r2SCAN run on Cu substituting for Si at the Σ5 (310)[001] symmetric tilt grain boundary in fluorite CoSi2, 1.12 solute atoms per nm² (remark: not checked against measurements; a lower structure may exist) finished: segregation energy from the same sort of site in bulk CoSi2 (negative if bound) at the most stable site = -1.27 eV